{"formula": "tetragonal Ga3PAs2", "sg": "I-4m2", "xc": "PET-OMat-S (machine-learned potential)", "bulk elastic modulus [GPa]": 64}
{"formula": "Lu2AsBi", "sg": "R-3m", "xc": "MACE-MPA-0 (machine-learned potential)", "softest optical mode frequency at q = 0 (negative if unstable) [cm-1]": 84.77}
{"formula": "hexagonal Mn2SSe", "sg": "P-6m2", "case": "4 GPa", "xc": "DFT-LDA", "density of states within about 0.2 eV of the Fermi energy [states/eV per atom]": 0.826, "average vF [10⁵ m/s]": 2.769, "near-EF spin polarization [%]": -23.64, "max. atomic spin moment ms [μ_B]": 2.285}
{"formula": "Sr3CrNiO6", "sg": "R-3c", "xc": "PBE+U", "heat of formation [eV atom⁻¹]": -2.53}
{"formula": "tetragonal CdZnTiSe4", "sg": "I-4", "case": "+1.5% isotropic strain within the (001) plane", "xc": "PET-OMAD-S (machine-learned potential)", "elastic strain energy [meV per atom]": 1.825, "mean in-plane stress σ∥ (positive = tensile) [GPa]": 0.755}
{"formula": "monoclinic Ga3AlN4", "sg": "Pm", "case": "+2% isotropic strain within the (001) plane", "xc": "GFN1-xTB (tight binding)", "cell volume per atom [Å³ per atom]": 13.2}
{"formula": "tetragonal Ni2InAl", "sg": "P4/mmm", "xc": "GGA-PBE", "ρ_calc [g/cm3]": 7.691, "mean nearest-neighbor separation [Å]": 2.629, "lattice parameter a [Å]": 4.277, "lattice constant c [Å]": 3.059, "avg. NN distance at the In site (8 neighbors) [Å]": 2.629}
{"formula": "trigonal Cu2ScAlO4", "sg": "P-3m1", "xc": "r2SCAN meta-GGA", "heat of formation [eV atom⁻¹]": -2.37}